Within DFT (r2SCAN), vacancy-mediated migration of Pt in IrSi (space group Pnma) (at a Si lattice site with a paired Si vacancy, cell axes ordered b < a < c) is found to have a Bader charge of Pt (in the lowest state) of -0.39 e, a magnetic moment of Pt (in the lowest state) of 0 μB, a relaxation volume (in the lowest state) of 0.8 Å³, a shortest Pt-Si distance (in the lowest state) of 2.49 Å and a shortest Pt-Ir distance (in the lowest state) of 2.58 Å.
Within DFT (r2SCAN), Pt on Mo's site in Mo2N (space group I41/amd) is found to have a Bader charge of Pt of -0.61 e, a magnetic moment of Pt of 0 μB, a relaxation volume of 4.7 Å³, a shortest Pt-N distance of 2.35 Å and a shortest Pt-Mo distance of 2.63 Å.